Simulation summary

r2SCAN meta-GGA predicts that a (010)-oriented C54 TiGe$_{2}$ surface (space group Fddd) (4.3 Å slab) has a nearest-neighbor distance averaged over all atoms of 2.615 Å, a separation of the film's two opposite outermost atomic planes of 3.443 Å and a minimum atomic pair distance r$_{min}$ of 2.604 Å.
DFT (PBE) predicts that a (001)-oriented rocksalt BiY surface (space group Fm-3m) (15.8 Å slab) has a nearest-neighbor distance averaged over all atoms of 3.120 Å, a separation of the film's two opposite outermost atomic planes of 12.96 Å and a minimum atomic pair distance r$_{min}$ of 3.053 Å.
DFT (PBE) gives a (11-20)-oriented WSiC$_{2}$ surface (space group P6$_{3}$mc) (7.8 Å slab) a nearest-neighbor distance averaged over all atoms of 1.902 Å, a separation of the film's two opposite outermost atomic planes of 6.423 Å and a minimum atomic pair distance r$_{min}$ of 1.810 Å.
PBE+D3(BJ) predicts that a 2D slab of InBiSb$_{2}$Te$_{6}$ (space group Cm) (layer number N = 1) has a nearest-neighbor distance averaged over all atoms of 2.997 Å, a geometric thickness (center to center of the outermost atoms) of 7.416 Å, a lattice parameter along the a axis of 4.276 Å and a cell length b of 7.374 Å.
DFT-LDA gives a (100)-oriented SiGeN$_{2}$O surface (space group P2$_{1}$) (4.8 Å slab) a nearest-neighbor distance averaged over all atoms of 1.644 Å, a separation of the film's two opposite outermost atomic planes of 3.222 Å and a minimum atomic pair distance r$_{min}$ of 1.589 Å.
DFT (PBE) predicts that a (110)-oriented AuCo surface (space group P4/mmm) (5.9 Å slab) has a nearest-neighbor distance averaged over all atoms of 2.671 Å, a separation of the film's two opposite outermost atomic planes of 4.097 Å and a minimum atomic pair distance r$_{min}$ of 2.627 Å.
DFT (PBE) gives a (010)-oriented ordered Ta$_{0.5}$Nb$_{0.5}$Ga$_{3}$ surface (space group C2/m) (7.7 Å slab) a nearest-neighbor distance averaged over all atoms of 2.648 Å, a separation of the film's two opposite outermost atomic planes of 6.090 Å and a minimum atomic pair distance r$_{min}$ of 2.618 Å.
PBE+D3(BJ) predicts that a 2D slab of NiPtO$_{4}$ (space group C2/m) (2-layer) has a nearest-neighbor distance averaged over all atoms of 1.927 Å, a geometric thickness (center to center of the outermost atoms) of 6.339 Å and a mean layer spacing of 4.404 Å.
DFT (PBE) gives a (100)-oriented Ni$_{5}$Pd surface (space group C2/m) (12.4 Å slab) a nearest-neighbor distance averaged over all atoms of 2.493 Å, a separation of the film's two opposite outermost atomic planes of 10.44 Å and a minimum atomic pair distance r$_{min}$ of 2.445 Å.
r2SCAN meta-GGA predicts that a 2D slab of BiAsSeTe$_{2}$ has a nearest-neighbor distance averaged over all atoms of 2.829 Å, a geometric thickness (center to center of the outermost atoms) of 7.331 Å, a lattice parameter along the a axis of 4.141 Å, a cell length b of 21.71 Å and a mean bond length at the As site for 3-fold coordination of 2.746 Å.
DFT (PBE) gives a (010)-oriented Mo$_{4}$V surface (space group Fmmm) (6.7 Å slab) a nearest-neighbor distance averaged over all atoms of 2.644 Å, a separation of the film's two opposite outermost atomic planes of 4.364 Å and a minimum atomic pair distance r$_{min}$ of 2.630 Å.
DFT (PBE) gives the (101) surface of CuO (space group P42/mmc) (7.7 Å film) a nearest-neighbor distance averaged over all atoms of 1.880 Å, a separation of the film's two opposite outermost atomic planes of 6.214 Å and a minimum atomic pair distance r$_{min}$ of 1.843 Å.